{"compound": "zircon-type tantalum borate", "system": "p-type conduction", "method": "HSE06 + spin-orbit coupling", "Seebeck coefficient at 900 K and a carrier concentration of 1e+18 cm⁻³ [uV/K]": 770, "Seebeck coefficient at 900 K and a carrier concentration of 1e+19 cm⁻³ [uV/K]": 572, "Seebeck coefficient at 900 K and a carrier concentration of 1e+20 cm⁻³ [uV/K]": 375, "Seebeck coefficient at 900 K and a carrier concentration of 1e+21 cm⁻³ [uV/K]": 192}
{"compound": "tetragonal AgMg2AlS4", "space_group": "I-42m, No. 121", "method": "r2SCAN meta-GGA", "remark": "without LO-TO splitting", "highest optical phonon frequency at Γ [1/cm]": 436}
{"compound": "Ag2AlBO4", "space_group": "I-4", "method": "r2SCAN + spin-orbit coupling", "remark": "The undoped crystal's own electrons and holes change the coefficient by 10 μV/K or more up to 10¹⁸ per cm³ at 900 K, and the second set's often at heavier doping and lower temperature too. Those values hang on the gap, and on giving electrons and holes the same relaxation time. r2SCAN usually makes a gap too narrow. HSE06 gives these bands a gap of 2.44 eV; The holes are so heavy that they may hop rather than move in bands, which the calculation assumes", "intrinsic a-axis thermopower at 900 K [uV/K]": -618, "intrinsic Seebeck coefficient along the c axis at 900 K [uV/K]": -654}
{"compound": "rhombohedral Ca2Hf7O16", "space_group": "R-3, No. 148", "method": "r2SCAN meta-GGA", "pressure coefficient dω/dp of the highest optical phonon [cm-1/GPa]": 4.6, "mode Grüneisen parameter γ of the highest optical phonon": 1.13, "lowest mode gamma of vibrations at 50 cm-1 or higher": 0.8, "modulus of volume elasticity [GPa]": 195}
{"compound": "tetragonal lead bromocarbonate (Pb2(CO3)Br2)", "space_group": "P4/mbm, No. 127", "method": "r2SCAN meta-GGA", "remark": "without LO-TO splitting", "highest optical phonon frequency at Γ [1/cm]": 1501}
{"compound": "tetragonal BaCu2Te2", "space_group": "I4/mmm, No. 139", "method": "r2SCAN+rVV10", "remark": "has imaginary modes; without LO-TO splitting", "highest optical phonon frequency at Γ [1/cm]": 143}
{"compound": "monoclinic KCuGaF6", "space_group": "P21/c, No. 14", "method": "r2SCAN meta-GGA", "K a-axis RMS displacement at 298 K [Å]": 0.173, "b-axis RMS displacement of K at 298 K [Å]": 0.147, "u_rms,∥c(K, 298 K) [Å]": 0.157, "Cu a-axis RMS displacement at 298 K [Å]": 0.106, "b-axis RMS displacement of Cu at 298 K [Å]": 0.106, "u_rms,∥c(Cu, 298 K) [Å]": 0.085}
{"compound": "BaGdCuTe3", "space_group": "Cmcm", "method": "r2SCAN+rVV10", "√⟨u²⟩ per Cartesian component for Ba at 298 K [Å]": 0.122, "√⟨u²⟩ per Cartesian component for Gd at 298 K [Å]": 0.103, "√⟨u²⟩ per Cartesian component for Cu at 298 K [Å]": 0.140, "√⟨u²⟩ per Cartesian component for Te at 298 K [Å]": 0.104}
{"compound": "BaV2O6", "space_group": "C222", "method": "r2SCAN meta-GGA", "Δa/a (%) per 1% ΔV/V": 0.17, "percent change in lattice parameter b per 1% change in volume": 0.44, "% change in c per 1% change in cell volume": 0.39}
{"compound": "monoclinic vanadium tetrafluoride (VF4)", "space_group": "P21/c, No. 14", "method": "r2SCAN+U+rVV10", "average second-order on-site IFC of V atoms [N/m]": 531, "average second-order on-site IFC of F atoms [N/m]": 168}
{"compound": "monoclinic OsSbSe", "space_group": "P21/c, No. 14", "method": "r2SCAN + spin-orbit coupling", "remark": "The undoped crystal's own electrons and holes change the coefficient by 10 μV/K or more up to 10¹⁸ per cm³ at 900 K, and the second set's often at heavier doping and lower temperature too. Those values hang on the gap, and on giving electrons and holes the same relaxation time. r2SCAN usually makes a gap too narrow. HSE06 gives these bands a gap of 1.63 eV", "intrinsic Seebeck coefficient at 600 K with DOS scattering [uV/K]": 354, "intrinsic Seebeck coefficient at 900 K with DOS scattering [uV/K]": 195}
{"compound": "monoclinic Pb4TiO6", "space_group": "Cc, No. 9", "method": "r2SCAN meta-GGA", "elastic modulus c46 [GPa]": 1.0}
{"compound": "orthorhombic Mn2SnS4", "space_group": "Cmmm, No. 65", "system": "300 K", "method": "r2SCAN meta-GGA", "phonon frequency below which 50% of the heat is carried for a grain size of 100 nm [1/cm]": 68, "phonon frequency below which 90% of the heat is carried for a grain size of 100 nm [1/cm]": 206}
{"compound": "monoclinic LaTi(PO4)2", "space_group": "C2, No. 5", "method": "r2SCAN+U", "remark": "without LO-TO splitting", "highest optical phonon frequency at Γ [1/cm]": 1145}
{"compound": "MnPtO4", "space_group": "I41md", "method": "r2SCAN+U", "remark": "has imaginary modes", "largest imaginary phonon frequency [1/cm]": -104}
{"compound": "Zn2TeSe", "space_group": "P-4m2", "method": "r2SCAN+rVV10 and r2SCAN", "maximum longitudinal piezoelectric stress coefficient [C m⁻²]": 0.03, "maximum longitudinal piezoelectric coefficient d33* [pC/N]": 0.4, "largest shear piezoelectric strain coefficient [pC/N]": 0.8, "abs(dh) [pC/N]": 0.0, "longitudinal piezoelectric g constant maximised over direction [mV m/N]": 4.1, "max. thickness-mode k² [%]": 0.0}
{"compound": "gadolinium titanate pyrochlore", "method": "DFT (PBEsol)", "remark": "has imaginary modes; without LO-TO splitting", "highest optical phonon frequency at Γ [1/cm]": 757}
{"compound": "Mg3Si2O5(OH)4", "space_group": "P31m", "method": "r2SCAN+rVV10", "high-frequency edge of the phonon DOS [1/cm]": 3852, "average phonon frequency ⟨ω⟩ [1/cm]": 735, "Debye temp. (from avg. phonon frequency) [K]": 1411, "widest gap in the phonon density of states [1/cm]": 2682, "zero-point vibrational energy [meV atom⁻¹]": 136.8, "specific heat at constant volume at 298 K [J/g·K]": 0.970, "experimental value": "Mg3Si2O5(OH)4 (serpentine): Debye temperature 540 K (from elastic constants)"}
{"compound": "trigonal Cs2LiGaF6", "space_group": "P-3m1, No. 164", "method": "r2SCAN meta-GGA", "mean phonon frequency ⟨ω⟩ for Cs atoms [1/cm]": 60, "mean phonon frequency ⟨ω⟩ for Li atoms [1/cm]": 359, "mean phonon frequency ⟨ω⟩ for Ga atoms [1/cm]": 255, "mean phonon frequency ⟨ω⟩ for F atoms [1/cm]": 274}
{"compound": "orthorhombic SbAsTe3", "space_group": "Pnma, No. 62", "system": "300 K", "method": "r2SCAN+rVV10", "phonon frequency below which 50% of the heat is carried for a grain size of 100 nm [1/cm]": 29, "phonon frequency below which 90% of the heat is carried for a grain size of 100 nm [1/cm]": 127}
{"compound": "Ba2YOsO6", "space_group": "Fm-3m", "method": "r2SCAN meta-GGA", "√⟨u²⟩ per Cartesian component for Ba at 298 K [Å]": 0.084, "√⟨u²⟩ per Cartesian component for Y at 298 K [Å]": 0.058, "√⟨u²⟩ per Cartesian component for Os at 298 K [Å]": 0.049, "√⟨u²⟩ per Cartesian component for O at 298 K [Å]": 0.093}
{"compound": "monoclinic Bi2Te2S", "space_group": "P21/m, No. 11", "method": "r2SCAN + spin-orbit coupling", "remark": "The undoped crystal's own electrons and holes change the coefficient by 10 μV/K or more up to 10¹⁹ per cm³ at 300 K, up to 10²⁰ at 600 K and up to 10²¹ at 900 K, and the second set's often at heavier doping and lower temperature too. Those values, of which some even have their sign reversed, hang on the gap, and on giving electrons and holes the same relaxation time. r2SCAN usually makes a gap too narrow. HSE06 gives these bands a gap of 0.18 eV", "intrinsic Seebeck coefficient at 300 K with DOS scattering [uV/K]": -197, "intrinsic Seebeck coefficient at 600 K with DOS scattering [uV/K]": -125, "intrinsic Seebeck coefficient at 900 K with DOS scattering [uV/K]": -116}
{"compound": "tetragonal PtScTaO6", "space_group": "P42nm, No. 102", "system": "300 K", "method": "r2SCAN meta-GGA", "median mean free path of heat-carrying phonons [nm]": 110, "median phonon group velocity (heat-carrying modes) [km s⁻¹]": 3.1, "median relaxation time τ of the heat carriers [ps]": 26}
{"compound": "monoclinic NdHo3S6", "space_group": "P21/m, No. 11", "method": "r2SCAN meta-GGA", "atomic volume [Å3/atom]": 23.4}
{"compound": "triclinic Sr4HfZr3O12", "space_group": "P-1, No. 2", "method": "r2SCAN meta-GGA", "Zr a-axis RMS displacement at 298 K [Å]": 0.057, "b-axis RMS displacement of Zr at 298 K [Å]": 0.057, "u_rms,∥c(Zr, 298 K) [Å]": 0.058, "O a-axis RMS displacement at 298 K [Å]": 0.086, "b-axis RMS displacement of O at 298 K [Å]": 0.091, "u_rms,∥c(O, 298 K) [Å]": 0.090}
{"compound": "orthorhombic Ba3CrO6", "space_group": "Cmc21, No. 36", "method": "r2SCAN + spin-orbit coupling", "remark": "The undoped crystal's own electrons and holes change the coefficient by 10 μV/K or more up to 10¹⁸ per cm³ at 600 K and up to 10¹⁹ at 900 K, and the second set's often at heavier doping and lower temperature too. Those values hang on the gap, and on giving electrons and holes the same relaxation time. r2SCAN usually makes a gap too narrow. HSE06 gives these bands a gap of 1.86 eV", "undoped electrical conductivity over relaxation time along the a axis at 600 K [×10¹⁸ per Ω m s]": 0.00020, "undoped electrical conductivity over relaxation time along the a axis at 900 K [×10¹⁸ per Ω m s]": 0.0043, "b-axis electrical conductivity per relaxation time σ/τ of the undoped material at 600 K [×10¹⁸ per Ω m s]": 0.00019, "b-axis electrical conductivity per relaxation time σ/τ of the undoped material at 900 K [×10¹⁸ per Ω m s]": 0.0037, "relaxation-time-normalized electrical conductivity of the undoped crystal parallel to the c axis at 600 K [×10¹⁸ per Ω m s]": 0.0057, "relaxation-time-normalized electrical conductivity of the undoped crystal parallel to the c axis at 900 K [×10¹⁸ per Ω m s]": 0.14}
{"compound": "monoclinic Ga2Se5", "space_group": "C2/m, No. 12", "system": "p-type conduction", "method": "r2SCAN + spin-orbit coupling", "maximum PF/τ at 300 K [×10¹⁰ W/(m K² s)]": 14, "maximum PF/τ at 600 K [×10¹⁰ W/(m K² s)]": 32, "maximum PF/τ at 900 K [×10¹⁰ W/(m K² s)]": 45}
{"compound": "trigonal SrAg2Te2", "space_group": "P-3m1, No. 164", "system": "negative charge carriers (e⁻)", "method": "r2SCAN + spin-orbit coupling", "Seebeck coefficient at 300 K and a carrier concentration of 1e+18 cm⁻³ [uV/K]": -248, "Seebeck coefficient at 300 K and a carrier concentration of 1e+19 cm⁻³ [uV/K]": -91, "Seebeck coefficient at 300 K and a carrier concentration of 1e+20 cm⁻³ [uV/K]": -26}
{"compound": "rhombohedral Ag6SbAsS6", "space_group": "R3, No. 146", "system": "negative charge carriers (e⁻)", "method": "r2SCAN + spin-orbit coupling", "Seebeck coefficient at 900 K and a carrier concentration of 1e+18 cm⁻³ [uV/K]": -661, "Seebeck coefficient at 900 K and a carrier concentration of 1e+19 cm⁻³ [uV/K]": -466, "Seebeck coefficient at 900 K and a carrier concentration of 1e+20 cm⁻³ [uV/K]": -274, "Seebeck coefficient at 900 K and a carrier concentration of 1e+21 cm⁻³ [uV/K]": -110}
{"compound": "monoclinic Ho2Mo2C3", "space_group": "C2/m, No. 12", "method": "r2SCAN + spin-orbit coupling", "remark": "The undoped crystal's own electrons and holes change the coefficient by 10 μV/K or more up to 10²¹ per cm³ at 300 K, up to 10²¹ at 600 K and up to 10²¹ at 900 K, and the second set's often at heavier doping and lower temperature too. Those values, of which some even have their sign reversed, hang on the overlap, and on giving electrons and holes the same relaxation time. r2SCAN can close a real gap", "ni(300 K) [per cm³]": 1.7e+21, "ni(600 K) [per cm³]": 1.8e+21, "ni(900 K) [per cm³]": 2e+21}
{"compound": "orthorhombic Cs5Nb2S4Br9", "space_group": "Immm, No. 71", "method": "r2SCAN+rVV10", "computed direct band gap [eV]": 1.98}
{"compound": "monoclinic GeBr2F10", "space_group": "P21/c, No. 14", "system": "p-type conduction", "method": "HSE06 + spin-orbit coupling", "remark": "The holes are so heavy that they may hop rather than move in bands, which the calculation assumes", "Seebeck coefficient at 600 K and a carrier concentration of 1e+18 cm⁻³ [uV/K]": 832, "Seebeck coefficient at 600 K and a carrier concentration of 1e+19 cm⁻³ [uV/K]": 634, "Seebeck coefficient at 600 K and a carrier concentration of 1e+20 cm⁻³ [uV/K]": 435, "Seebeck coefficient at 600 K and a carrier concentration of 1e+21 cm⁻³ [uV/K]": 236}